transition-state theory on r²SCAN+rVV10 run on otherwise adsorbate-free Si(001)-2×1 at −3.0% in-plane strain, reaction SiH2Cl* → SiH2* + Cl* (decomposition of an adsorbed fragment; the group's Cl moves to a surface Si atom that is three or more bonds from its site, and its Si atom bonds to a surface Si atom that is two bonds from its site) at the two atoms of one dimer (Si-SiH2Cl and Si-Cl), 2.22 nm² simulation cell (remark: this method missed its lab check on barriers; a state with two lone dangling bonds may have a lower, spin-polarized form; the reference surface relaxed to a lower form) finished: log10 of the rate constant of crossing the barrier in s⁻¹ (400 °C) = 8.6, log10 of the rate constant of crossing the barrier in s⁻¹ (600 °C) = 9.3
transition-state theory on r²SCAN+rVV10 run on Si0.5Ge0.5(100)(2×1) with two H per dimer (one on each atom), etch step (*Ge)(*Si)GeF2 + HF(g) + H2O(g) → (*Ge)GeF3 + *SiH + H2O(g) (HF breaking the Ge-Si back bond, with H2O as the proton's relay; once the site has reacted with 1 HF), Ge site (starting bonds F 1.75, F 1.77, Si 2.39, Ge 2.43 Å) whose 2.39 Å bond is broken, cell area 1.22 nm² (remark: this method missed its lab check on barriers; a lower path may exist; one random arrangement of the alloy) finished: log10 of the rate constant of crossing the barrier in s⁻¹ (from the adsorbed state, 25 °C) = -18.0, log10 of the rate constant of crossing the barrier in s⁻¹ (from the adsorbed state, 250 °C) = -5.5, log10 of the rate constant of crossing the barrier in s⁻¹ (from the adsorbed state, 600 °C) = 1.2
transition-state theory on ωB97M-V//r²SCAN+rVV10 run on α-AlF3(11-20), ligand transfer F* + AlCl(CH3)2 → CH3* + AlFCl(CH3), which hands CH3 to a top Al atom (originally bonded to 5 F), 1.39 nm² cell (remark: r2SCAN+rVV10 missed its lab check on barriers; a higher saddle may lie on the way; a lower path may exist; the products lie above the transition state) finished: log10 of the rate constant of crossing the barrier in s⁻¹ (from the adsorbed state, 150 °C) = 8.5, log10 of the rate constant of crossing the barrier in s⁻¹ (from the adsorbed state, 250 °C) = 9.4, log10 of the rate constant of crossing the barrier in s⁻¹ (from the adsorbed state, 350 °C) = 10.0
transition-state theory on rev-vdW-DF2//r²SCAN+rVV10 run on OH-terminated α-cristobalite SiO2(101) with 4.9 OH nm⁻² as single silanols, reaction O-SiHCl2* + N2O → O-SiCl2(OH)* + N2 (oxidant's insertion; following O-H* + SiHCl3 → O-SiHCl2* + HCl; the grafted Si is bonded to one O of the surface), computational cell spanning 1.63 nm^2 (remark: not checked against measurements) finished: log10 of the rate constant of crossing the barrier in s⁻¹ (from the adsorbed state, 300 °C) = -3.7, log10 of the rate constant of crossing the barrier in s⁻¹ (from the adsorbed state, 400 °C) = -1.3
transition-state theory on r²SCAN+rVV10 run on ZnF2(110) facet, ligand transfer F* + BBr3 → Br* + BFBr2, which hands Br to a top Zn atom (originally bonded to 5 F), in-plane supercell area: 1.65 nm2 (remark: this method missed its lab check on barriers; a higher saddle may lie on the way; a lower path may exist; the products lie above the transition state) finished: log10 of the rate constant of crossing the barrier in s⁻¹ (from the adsorbed state, 150 °C) = 8.8, log10 of the rate constant of crossing the barrier in s⁻¹ (from the adsorbed state, 250 °C) = 9.7, log10 of the rate constant of crossing the barrier in s⁻¹ (from the adsorbed state, 350 °C) = 10.3
transition-state theory on HSE06-D3(BJ)//r²SCAN+rVV10 run on otherwise uncovered (10-10) surface of Al0.5Ga0.5N, reaction CH3* + H* → CH4(g) (recombinative desorption) at two bonded surface atoms (Ga-CH3 and N-H), 1.27 nm² simulation cell (remark: r2SCAN+rVV10 missed its lab check on barriers; one random arrangement of the alloy) finished: log10 of the rate constant of crossing the barrier in s⁻¹ (700 °C) = 1.2, log10 of the rate constant of crossing the barrier in s⁻¹ (900 °C) = 3.2, log10 of the rate constant of crossing the barrier in s⁻¹ (1100 °C) = 4.7
transition-state theory on HSE06-D3(BJ)//r²SCAN+rVV10 run on amorphous InGaZnO4 with 6.9 OH/nm², reaction O-SiHCl2* + H2O → O-SiHCl(OH)* + HCl (co-reactant's ligand exchange; following O-H* + SiHCl3 → O-SiHCl2* + HCl; the grafted Si is bonded to one O of the surface), 1.16 nm² simulation cell (remark: r2SCAN+rVV10 missed its lab check on barriers; a higher saddle may lie on the way; a lower path may exist; one patch of a glass that a learned potential made) finished: log10 of the rate constant of crossing the barrier in s⁻¹ (from the adsorbed state, 300 °C) = 1.1, log10 of the rate constant of crossing the barrier in s⁻¹ (from the adsorbed state, 400 °C) = 2.7
transition-state theory on r²SCAN+rVV10 run on (0001) surface of β-Si3N4 covered by 6.0 NH2 and 6.0 NH per nm², reaction N-H* + Ni(acac)2 → N-Ni(acac)* + Hacac (first ligand exchange), 1.50 nm² simulation cell (remark: this method missed its lab check on barriers; a spin crossing wasn't calculated; the products lie above the transition state) finished: log10 of the rate constant of crossing the barrier in s⁻¹ (from the adsorbed state, 100 °C) = -11.8, log10 of the rate constant of crossing the barrier in s⁻¹ (from the adsorbed state, 200 °C) = -6.6, log10 of the rate constant of crossing the barrier in s⁻¹ (from the adsorbed state, 300 °C) = -3.2, log10 of the rate constant of crossing the barrier in s⁻¹ (from the adsorbed state, 400 °C) = -0.8
transition-state theory on HSE06-D3(BJ)//r²SCAN+rVV10 run on clean (10-10)-oriented InN surface, reaction AlCl3(g) → AlCl2* + Cl* (dissociative adsorption; AlCl2 goes to the N atom and Cl to the In atom) at two top atoms that face each other across a trough (bare In and bare N), 1.61 nm² simulation cell (remark: r2SCAN+rVV10 missed its lab check on barriers) finished: log10 of the rate constant of crossing the barrier in s⁻¹ (from the adsorbed state, 400 °C) = 8.8, log10 of the rate constant of crossing the barrier in s⁻¹ (from the adsorbed state, 550 °C) = 9.5, log10 of the rate constant of crossing the barrier in s⁻¹ (from the adsorbed state, 700 °C) = 9.9
transition-state theory on r²SCAN+rVV10 run on amorphous Al2O3 with 7.2 OH/nm², reaction O-H* + WF6 → O-WF5* + HF (first ligand exchange), 1.11 nm² simulation cell (remark: this method missed its lab check on barriers; one patch of a glass that a learned potential made; other bonds change too; the products lie above the transition state) finished: log10 of the rate constant of crossing the barrier in s⁻¹ (from the adsorbed state, 100 °C) = 7.5, log10 of the rate constant of crossing the barrier in s⁻¹ (from the adsorbed state, 200 °C) = 8.4, log10 of the rate constant of crossing the barrier in s⁻¹ (from the adsorbed state, 300 °C) = 9.1, log10 of the rate constant of crossing the barrier in s⁻¹ (from the adsorbed state, 400 °C) = 9.5
transition-state theory on RPBE//r²SCAN+rVV10 run on pristine TiO2-terminated (001) facet of SrTiO3 in its tetragonal phase, etch step *OH + *OH → *O + H2O(g) (H2O forming from OH and a neighbouring OH; once the site has reacted with 2 HCl), in-plane supercell area: 1.21 nm2 (remark: not checked against measurements; the initial surface may have a lower form; the products lie above the transition state) finished: log10 of the rate constant of crossing the barrier in s⁻¹ (25 °C) = 1.7, log10 of the rate constant of crossing the barrier in s⁻¹ (250 °C) = 6.5, log10 of the rate constant of crossing the barrier in s⁻¹ (600 °C) = 9.0
transition-state theory on RPBE//r²SCAN+rVV10 run on otherwise Cl-covered Ge(001)-2×1, reaction F* + H* → HF(g) (recombinative desorption) at the two atoms of one dimer (Ge-F and Sn-H), 2.56 nm² cell (remark: r2SCAN+rVV10 missed its lab check on barriers) finished: log10 of the rate constant of crossing the barrier in s⁻¹ (300 °C) = 0.2, log10 of the rate constant of crossing the barrier in s⁻¹ (400 °C) = 2.1, log10 of the rate constant of crossing the barrier in s⁻¹ (500 °C) = 3.5